FeB (Cmcm), (001) surface, 10.3 Å thin film by DFT-r2SCAN -> electronic density of states near the Fermi level (within about 0.2 eV) 0.546 states/eV per atom, spin polarisation of the electronic states near the Fermi level -52.14 %, maximum local spin moment 2.178 Bohr magnetons
NiAgAl2 (R-3m), (11-20) surface, 5.6 Å thin film by r2SCAN+rVV10 (remark: doubtful: it includes the strain energy of another functional's geometry) -> surface energy 1.6 J m-2